DFT results

When Cd₄ZrTiO₈ (space group P222₁, orthorhombic) is calculated with vdW-DF-cx (remark: doubtful: it includes the strain energy of another functional's geometry), the energy of mixing ΔE_mix (reference states: Cd₂TiO₄ and Cd₂ZrO₄, both in space group P4322) is 4.086 meV atom⁻¹.